Simulation summary

Crystal, Space group, System, Functional, Remark, Result
Sc at the Σ17 (530)[001] symmetric tilt grain boundary in bcc Mo, -, "substituting for Mo, 1.15 solute atoms per nm²", PBEsol + Landauer transport, the same calculation in r2SCAN missed its lab check on pure metals' clean boundaries; may not be converged, ΔγGB (specific resistance change from the clean GB) 0.052 fΩ m²; areal resistance 0.863 fΩ m²; average reflection probability R 51.6 %; area-normalized Landauer conductance 0.5983 ×10¹⁵ S/m²
anatase (titanium dioxide), -, Pd_Ti defect, DD-RSH-CAM, -, "E_ZPL (hole capture, initial charge -1) 2.65 eV; relaxation energy E_rel (hole capture, initial charge -1) 1.06 eV; mean phonon energy ħω for hole capture at q = -1 84 meV; lower bound on the HR factor for hole capture at charge -1 12.7; classical activation barrier to radiationless hole capture at a centre of charge -1 0.60 eV; photoluminescence peak energy for radiative recombination of a valence-band hole with the defect in charge state -1 1.59 eV"
C, Fd-3m, "Ge on C's site next to interstitial H, charge +1, C1 symmetry", PBEsol at r2SCAN's lattice, -, "mean bond length d_H–C from the defect H to its 2 nearest C atoms (96-atom host supercell, 1×1×1 k-mesh) 1.160 Å"
"Ca+Ge co-substituted rocksalt AlN (cation-site fractions: 25% Ca, 25% Ge)", -, "fully relaxed Al24Ca12Ge12N48 supercell, one special quasi-random structure", DFT-PBEsol, not checked against measurements, lattice parameter a 4.360 Å
"In-Ga-Zn oxide (amorphous, 4:1:1 metal atomic ratio)", -, "O atom (neighbours Zn at 1.95 Å (which has 4 O), Zn at 1.99 Å (5 O), Zn at 2.13 Å (4 O), In at 2.14 Å (3 O); 3.32 Å from the defect) at an O vacancy with one H 4.2 Å away (charge 0; as H on metal; the missing O was bonded to 1 In and 2 Ga; the metals nearest to the vacant site are In at 1.9 Å, Zn at 2.0 Å, In at 2.4 Å, In at 2.5 Å and Ga at 3.4 Å)", LAK on r2SCAN geometries, a learned potential made the glass; the structure isn't a minimum in HSE06; this form is never the stable one in HSE06, integrated s spin density within the atom's PAW sphere 0.004 electrons; α minus β p-electron population in the atom's PAW sphere 0.059 electrons
reaction Ru(Me-amd)2(CO)2* + O* → Ru(CH3NC(CH3)NCH2)(Me-amd)(CO)2* + OH* on Ru(10-15) precovered with 5.9 O per nm², -, "1.69 nm² cell, Me-amd: N,N'-dimethylacetamidinate", optB88-vdW//rev-vdW-DF2, "the same calculation in rev-vdW-DF2 missed its lab check on clean surfaces' barriers; the layer rearranges into a higher form than its reference, and a lower one may exist; the search may have missed a lower arrangement of the layer; it binds differently on the clean surface; the clean surface's cell may differ in width", "coverage-induced shift of the transition-state energy from its clean-surface value, both relative to the gas phase 2.21 eV"
complex of Cl with a Ge dangling bond (three Ge neighbors) in the vicinity of the Ge(001)/HfO2 interface, -, "0.4 Å below the upper HfO2/Ge(001) interface (interface 1), in the Ge", DFT-r2SCAN, "one site in one model; the site was built around H, so may be tight; a lower structure may be missing; not checked against measurements", "binding energy of Cl relative to a free Cl atom (positive if bound), charge state 0 before and after binding 2.06 eV; dissociation energy to release a free Cl atom with the Fermi level at the VBM of Ge (positive if bound) 1.98 eV; binding energy Eb with respect to a free Cl atom (EF at Ge mid-gap, Eb > 0 if bound) 1.85 eV; Cl detachment energy to a free atom (electron chemical potential at the Ge conduction band bottom, positive if bound) 1.72 eV"
"In-Ga-Zn oxide (amorphous, 3:1:1 metal atomic ratio)", -, "Zn atom (bonded to 4 O; 3.33 Å from the defect) at an O vacancy holding one H (charge -1; as H on metal; the missing O was bonded to 4 In; nearest metals In at 2.1 Å, In at 2.1 Å, In at 2.5 Å, In at 2.6 Å and In at 2.8 Å)", DFT-r2SCAN, "such values missed their lab check; a learned potential made the glass; it may ionize in a larger cell; metals trap two of the electrons, and in HSE06 such forms are almost never as stable as charge +1", ⁶⁷Zn C_Q 15.4 MHz; asymmetry parameter of the nuclear quadrupole interaction 0.56
"In-Ga-Zn oxide (amorphous, 1:3:6 metal atomic ratio)", -, "O atom (bonded to 2 Ga and 1 Zn; 3.94 Å from the defect) at interstitial H (charge +1; as a hydroxyl; nearest metals Ga at 2.4 Å, Ga at 2.5 Å, Zn at 2.6 Å, Zn at 2.7 Å and Ga at 2.9 Å)", HSE06 on r2SCAN geometries, such values missed their lab check; a learned potential made the glass, C_Q(¹⁷O) 5.29 MHz
zinc-blende gallium phosphide, F-43m, "Mn_Ga defect, M_tot = 4 μ_B at q = 0, M_tot = 5 μ_B at q = -1", DFT-HSE06, "from an extrapolated curve; such barriers missed their lab check, and real ones can be far lower", "classical hole-capture energy barrier from the crossing of the configuration-coordinate curves, initial charge -1 0.13 eV"
F-43m SiGe containing 7.3×10²⁰ cm⁻³ of Cd_Si defects (3.12% of Si sites), -, "ordered alloy phase, periodic dopants in the neutral charge state, undoped r2SCAN lattice vectors, spin-orbit effects omitted", HSE06 on r2SCAN geometries, not checked against measurements; a negative gap means that bands overlap; its carriers are neither clearly free nor bound, "theoretical Eg between filled and empty bands (doped supercell, sampled k-points) -0.368 eV"
amorphous In-Zn mixed oxide with a molar In-to-Zn ratio of 1:5, -, "Zn atom (bonded to 4 O; 3.56 Å from the defect) at an O vacancy (charge +2; the missing O was bonded to 4 Zn; nearest metals Zn at 2.2 Å, Zn at 2.2 Å, Zn at 2.3 Å, Zn at 2.6 Å and In at 2.9 Å)", HSE06 on r2SCAN geometries, such values missed their lab check; a learned potential made the glass, ⁶⁷Zn C_Q -17.2 MHz
single bismuth adatom on suspended monolayer SnS2 (1T polytype) without defects, -, -, rev-vdW-DF2 on r2SCAN+rVV10 geometries, the same calculation in r2SCAN+rVV10 missed its lab check; may not be converged; a lower state that displaces an atom of the sheet isn't counted, "adsorption energy at the most stable site, relative to the isolated atom (positive = bound) 1.42 eV"
H-free a-SiO_xC_y with 9 at.% C (cell composition Si42C10O64), -, "reaction Si-C + HCl → Si-Cl + H-C of one molecule with one Si-C bond, at one 1.97 Å Si–C bond selected for a low transition-state energy, attacked Si coordinated by 2 O and 2 C, leaving C by 4 Si at 84°, 104° and 129° to that bond", rev-vdW-DF2 on r2SCAN+rVV10 geometries, not checked against measurements; the glass is a bond-switching model, energy of the unreacted molecule adjacent to the bond vs. the isolated molecule and guest-free glass -0.28 eV
diffusion of the pair of substitutional Ti and a vacancy on Al sites along the coincidence interface of Al3Sc(111) with Ta-terminated WC-type TaN(0001), -, "matched at 1:4 surface cells, rotated by 0°, TaN strained by -1.6% and -1.6%", RPBE, the same calculation in r2SCAN missed its lab check; an idealized interface; not relaxed in its magnetic state, "energy barrier to migration along [10-1] 1.49 eV; energy barrier to migration along [-12-1] 1.49 eV; minimum migration barrier over directions, relative to the bulk value 0.47 eV; migration barrier in the easiest direction minus the bulk's, plus the segregation energy 0.70 eV"
free-standing (101) slab of polar orthorhombic (Pca21) HfO2 with 8 cation layers, -, "polar direction c, 36 Å² surface cell with 2 F⁻ attached to the positive face and 2 O exchanged for F on the negative face", one-shot HSE06 on r2SCAN+rVV10 orbitals and geometries, not checked against measurements; the bare film is only metastable; it may have no barrier to the lower form; only metastable, "Δ(E_vac − E_VBM) relative to the bare film (bulk VBM, mean of the two faces) 0.87 eV"
CO adsorbed on the Ru/Si-terminated (110) facet of RuSi with CsCl-type structure at an Si precoverage of 14.4 per nm², -, A = 0.97 nm², rev-vdW-DF2, an adsorbed state may be short-lived, "d_min(C–Si), adsorbate C to surface Si 1.95 Å; r(C–O) within the adsorbate 1.21 Å"
Al2O3 film on the Si(001) substrate, -, Al atom (bonded to 5 O at 1.77 to 2.04 Å; 2.6 Å from the defect's centre; 2.0 Å into the amorphous Al2O3 from the interface) at an O vacancy with added 2 H (charge 0; 0.2 Å into the Si from the interface) in a stack, HSE06 ΔSCF, atoms' shifts narrowly missed their lab check; one small model of the interface; includes a wider rearrangement of the stack; the frozen core made Al's shifts 12% off in test molecules, core-level shift (CLS) of Al 2p from its mean binding energy inside the pristine (defect-free) amorphous Al2O3 -0.09 eV
galena (lead sulfide), -, W_Pb defect, DFT-HSE06, a charge may not be stable; this method missed its lab check on levels, "zero-phonon energy for electron capture at a centre of charge +3 0.46 eV; relaxation energy E_rel (electron capture, initial charge +3) 0.26 eV; mean phonon energy of the q → q − 1 electron-capture transition with q = +3 30 meV; lower-bound Huang-Rhys factor for capture of an electron by the defect with charge +3 8.7; classical CC-diagram barrier to nonradiative electron trapping by a defect of charge +3 0.04 eV"
diffusion of Mo through the fcc Rh lattice, -, -, DFT-r2SCAN, this method missed its lab check, "Qd, including any defect formation 3.93 eV"
amorphous Ga-Zn mixed oxide with a molar Ga-to-Zn ratio of 1:2, -, "O atom (bonded to 2 Ga and 1 Zn; 2.77 Å from the defect) at an O vacancy (charge 0; the missing O was bonded to 1 Ga and 3 Zn; nearest metals Zn at 1.4 Å, Ga at 1.7 Å, Zn at 2.5 Å, Zn at 2.7 Å and Zn at 2.8 Å)", HSE06 on r2SCAN geometries, such values missed their lab check; a learned potential made the glass, C_Q(¹⁷O) 4.19 MHz
amorphous In-Ga mixed oxide with a molar In-to-Ga ratio of 2:1, -, "In atom (bonded to 6 O at 2.12 to 2.36 Å), pristine structure from quench run 4", DFT-r2SCAN, "such values missed their lab check, which had only other elements; a learned potential made the glass", ¹¹⁵In quadrupolar coupling constant C_Q -164 MHz; asymmetry parameter of the nuclear quadrupole interaction 0.52
4H-SiC, P63mc, "Cl on C's site next to vanadium (V, which isn't a vacancy) on Si's site, on the quasi-cubic site of C and the quasi-cubic site of Si, net spin 1 μB at charge +3 and 2 μB at charge +2", HISS, such values missed their lab check, "relaxation energy in charge state +3, from the equilibrium geometry of charge state +2 0.54 eV; Huang–Rhys factor for lattice relaxation after the charge-state change +2 → +3, evaluated in charge state +3 11; effective phonon energy ħΩ in charge state +3, along the +3/+2 configuration coordinate 45 meV; relaxation energy in charge state +2, from the equilibrium geometry of charge state +3 0.55 eV; Huang–Rhys factor for lattice relaxation after the charge-state change +3 → +2, evaluated in charge state +2 11; effective phonon energy ħΩ in charge state +2, along the +3/+2 configuration coordinate 45 meV"
vacancy on the Ga site near the interface of Si3N4 on both polar surfaces of Al0.25Ga0.75N, -, "at 3.2 Å into Al0.25Ga0.75N off interface 1, the Al0.25Ga0.75N (0001) metal-polar face bordering Si3N4, with bonds to 4 N", DFT-r2SCAN, one site in one model; a broken-symmetry spin state; the same calculation in HSE06 missed its lab check, effective correlation energy U_eff at charge state 0 1.29 eV